Compound, Symmetry, System, Method, Remark, Result
Al on Ti's site in amorphous Ti47N33O20, -, mean over sites, r²SCAN, not checked against measurements; a learned potential made the glass; sites were chosen for an easy hop of the host's atom, attractive interaction energy with a neighbouring Ti vacancy (negative if repulsive) 0.31 eV
AlSc, Pm-3m, "substitutional Pt on the Al site (Pt_{Al}), chemical potentials bounded by the elemental phases or spontaneous vacancy formation, competing compounds not considered", RPBE on r2SCAN geometries, not checked against measurements, "Pt impurity formation energy in the Sc-rich limit, referenced to bulk Pt -2.19 eV; Pt impurity formation energy in the Al-rich limit, referenced to bulk Pt -1.32 eV"
β-phase ZrF4(-111), -, "ligand transfer F* + SnCl4 → Cl* + SnFCl3, which hands Cl to a top Zr atom (originally bonded to 6 F), A = 1.80 nm² per surface cell", r2SCAN+rVV10, -, ΔZPE_ads (before reaction) 0.01 eV; ZPE(separated products) − ZPE(separated reactants) 0.00 eV
NTa, P-6m2, "decohesion between adjacent (10-11) planes, WC structure, interlayer spacing of 1.59 Å at the cleavage plane before separation, one face Ta-terminated and the other N-terminated", r²SCAN, not checked against measurements; r2SCAN probably overstates the clean faces' magnetism, "relaxed work of separation W_sep in the 1×1 surface cell (both surfaces combined) 6.52 J/m2; rigid decohesion energy (sum over both surfaces, no relaxation) 6.92 J/m2; theoretical cohesive strength for rigid-block separation 61.9 GPa; opening displacement at peak traction 0.54 Å; rigid W_sep per broken bond 1.63 eV"
pristine Ru(0001), -, "ordered monolayer of the phosphonic acid C18H39O3P (R-PO(OH)2 → RPO3* + H2, R = octadecyl)", BEEF-vdW on rev-vdW-DF2 geometries, "not checked against measurements; a small difference, which magnifies errors", grafting energy per additional molecule between grafting densities of 3.17 and 3.97 nm⁻² (negative = favourable) -3.1 eV; grafting energy per additional molecule between grafting densities of 3.97 and 4.54 nm⁻² (negative = favourable) -0.7 eV
reaction Ru(C6H6)(chd)* → Ru(cyclo[CH2CHCHCHCHCH])(C6H6)* + H* on Al/Ru-terminated RuAl(110), -, "chd: 1,3-cyclohexadiene", optB88-vdW//rev-vdW-DF2, "the same calculation in rev-vdW-DF2 missed its lab check; the barrier may be too low, as DFT didn't follow the whole path", activation energy from the adsorbed reactant 0.59 eV; TS energy vs. gas-phase reactant -0.50 eV
gaseous FeMe(CO)2, -, name: dicarbonyl(methyl)iron, ωB97M-V//ωB97X-D3(BJ), not checked against measurements; a ground state's spin is unsure, first adiabatic ionization energy 6.99 eV
"tetragonal P4mm PbTiO3 (001) grown on a SrO-terminated SrRuO3(001) bottom electrode and capped with a Pd(001) top electrode, in short circuit", -, "17 cation planes thick, ending in TiO2, cubic perovskite SrRuO3 and fcc Pd strained to fit the film, abrupt single-domain model, polarized toward the top interface, at the interface that the polarization points away from", r2SCAN+rVV10, not checked against measurements, "area-normalised count of contacts from film titanium to electrode strontium 26.6 per nm²; minimum Ti(film)–Sr(electrode) interatomic distance d_min 3.36 Å; average Ti–Sr contact length (Ti in the film, Sr in the electrode) 3.36 Å; area-normalised count of contacts from film lead to electrode strontium 6.6 per nm²; minimum Pb(film)–Sr(electrode) interatomic distance d_min 3.97 Å; average Pb–Sr contact length (Pb in the film, Sr in the electrode) 3.97 Å"
amorphous InGaO_x (In/Ga = 1/2), -, "O atom (bonded to 1 In and 2 Ga; 2.90 Å from the defect) (the lower in shift of 2 such) at an O vacancy holding two H (charge 0; as two H on metals; the missing O was bonded to 2 In and 1 Ga; nearest metals Ga at 1.9 Å, Ga at 2.7 Å, In at 2.9 Å, Ga at 3.2 Å and In at 3.3 Å)", r²SCAN, not checked against measurements; a learned potential made the glass; with the core hole its sign may differ, "O 1s binding energy shift without final-state effects, relative to the O average in the defect-free film -0.71 eV; defect-induced initial-state shift in the O 1s binding energy of the same atom -0.31 eV"
alpha-cristobalite SiO2 (101) surface carrying 4.9 × 10¹⁴ single silanols/cm², -, "band of the Hf-O stretch of OH bonded to Hf (one mode per cell) at the reacting site after the step Hf-O-H* + Hf(NMe2)4 → Hf-O-Hf(NMe2)3* + HNMe2 (earlier: HfCl4 binds at O-H and loses Cl as HCl, then H2O replaces the grafted group's Cl with OH, releasing HCl (three times)), A_cell = 1.6 nm²", rev-vdW-DF2, "not checked against measurements; the product may have lower forms; less sure, as it couples to atoms that were held", IR band intensity per simulation cell (electric field along the surface normal) 0.5 km/mol
the gas-phase dissociation MoCl5(thf) → MoCl4(thf) + Cl, -, thf: tetrahydrofuran, PBE0-D3(BJ)//ωB97X-D3(BJ), not checked against measurements, dissociation energy at 0 K 1.83 eV
AlOs, Pm-3m, "suspended 1.17 nm diameter [100]-oriented nanowire, periodic Al12Os12 cell of 24 atoms, current parallel to the wire at 300 K, weighted by atomic-sphere projections", r²SCAN, "magnetic here, unlike the bulk, perhaps spuriously; functionals differ widely on its moments", ballistic conductance fraction at undercoordinated sites 67.0 %
bare W(110), -, "ordered monolayer of the thiol C6HF5S (R-SH → RS* + ½ H2, R = pentafluorophenyl), 3.54 molecules per nm², 2 per cell", optB88-vdW on rev-vdW-DF2 geometries, "this kind of calculation missed its lab check; such changes were mostly too negative; noisy by about 0.05 eV; a packing with broken molecules is lower, so the layer may not last", work function change upon coating 0.05 eV
zinc-blende GeSi, F-43m, "interstitial Au, ordered model, charge +1, no free-carrier scattering, 1e20 defects/cm³, 300 K, relaxation-time approximation", r2SCAN + T-matrix and Boltzmann transport, "this method missed its lab check on dopants that give free carriers; may not be converged in the phonon mesh; the real, disordered material conducts heat much less well; rough, as an atom is too loosely held to be harmonic", frequency up to which the spectral thermal conductivity integrates to 50% of κ_lat 2.1 THz; mean free path below which phonons carry 50% of the heat 74 nm
SiO2/Si(001) (model 2), -, "Si dangling bond (backed by three Si, a centre of the Pb family) near the interface, 1.2 Å into the Si from interface 2, total charge 0, reaction: Si-H + NH3 → Si-NH2 + H2", RPBE + transition-state theory with a kT/h prefactor, one path at one site in one model; the bonds that change differ from those named; not checked against measurements, "common logarithm of the forward rate coefficient in s⁻¹, with zero-point correction, at 125 °C -7.7; common logarithm of the forward rate coefficient in s⁻¹, with zero-point correction, at 400 °C 1.0"
tetragonal SrTiO3, I4/mcm, "Ni on Ti's site, charge -1, spin 1/2, about C1 symmetry, nucleus: Ti with 6 O at 1.89 to 2.04 Å, 3.89 Å from the atom with the most spin", DD-PBE0 on HSE06 geometries, hardly checked against measurements for such a metal; some of the distortion may be the host's own, isotropic part of the ⁴⁷Ti hyperfine tensor -0.92 MHz; ⁴⁷Ti anisotropic hyperfine coupling b (A∥ = a + 2b) 0.09 MHz
amorphous GaZnO_x (Ga/Zn = 1/1), -, "Zn atom (bonded to 4 O; 3.88 Å from the defect) at an O vacancy (charge +2; the missing O was bonded to 2 Ga and 1 Zn; nearest metals Ga at 2.0 Å, Ga at 2.4 Å, Zn at 2.7 Å, Ga at 3.5 Å and Ga at 3.7 Å)", HSE06 on r2SCAN geometries, such values missed their lab check; a learned potential made the glass, ⁶⁷Zn quadrupolar coupling constant C_Q 28.1 MHz
diamond-cubic Ge, Fd-3m, "Sb on Ge's site next to a vacancy of Ge, at the measured lattice, charge 0, spin 1/2, about Cs symmetry, nucleus: Ge with 4 Ge at 2.45 to 2.46 Å, 4.09 Å from the atom with the most spin, mean of 2 alike", PBEsol on HSE06 geometries, another electronic state than HSE06's, N↑ − N↓ in the atom's Voronoi cell 0.004 electrons
monoclinic P21/c ZrO2 with 12.5% cation-site Al doping and 3.12% of O sites vacant for charge compensation, -, "on a (111) polar-phase template at +2% epitaxial strain, in its own energetically favored orientation, one Zr28Al4O62 quasirandom configuration", DFT-LDA, not checked against measurements, computed band gap (counting any defect levels) 3.49 eV
BN, F-43m, "vacancy of B, net spin 2 μB at charge +1 and 3 μB at charge 0, in a metastable form at charge +1", r²SCAN, may be a broken-symmetry spin state; one charge would lose its carrier to a band; such values missed their lab check, FWHM at 0 K of the luminescence from electron capture by a centre of charge +1 0.43 eV
otherwise hydrogen-saturated 2×1 silicon (001) surface, -, "band of the wag of NH2 bonded to Ge (mixed with the Ge-N stretch of NH2 bonded to Ge; one mode per cell) at the reacting site after the step NH3(g) → NH2* + H* (at the two atoms of one dimer (bare Ge and bare Ge)), A_cell = 2.4 nm²", rev-vdW-DF2, the product may have lower forms, wave number (harmonic) 502 cm-1
wet-chemical oxidation of the Ge-Ge bond in the germanium model cluster GeH(GeH3)(OH)-GeH3 by aqueous H2O2 containing F⁻, -, "3 additional explicit waters, 1 M preassociated etchant, alternative (not the lowest) path, multistep oxidation", LC-ωPBE-D3(BJ)/SMD//B3LYP-D4, this method missed its lab check; ωB97M-V's barriers for Ge and SiGe are far above those from measured etch rates, Gibbs free energy barrier at 25 °C (largest rise from the reactants or any preceding minimum) 178.8 kJ/mol
Y-segregated Mo(110)/TiN(001) coincidence interface, -, "one impurity atom per 0.84 nm², near-coincidence match of 12:10 surface cells, in-plane rotation 26.2°, misfit accommodated by straining TiN -1.9% and -4.1%", GGA-PBEsol, "the same calculation in r2SCAN missed its lab check; an idealized interface, with no sites tried inside the TiN; the fracture surfaces are metastable", "ΔW_sep per solute atom (Rice-Wang), solute on the TiN fracture surface, negative for embrittlement 1.95 eV"
amorphous In-Ga-Zn oxide (In:Ga:Zn = 2:3:1), -, "Ga atom (bonded to 5 O at 1.85 to 2.06 Å), defect-free, quenched sample 5", LAK on r2SCAN geometries, such values missed their lab check; a learned potential made the glass, C_Q(⁷¹Ga) -14.3 MHz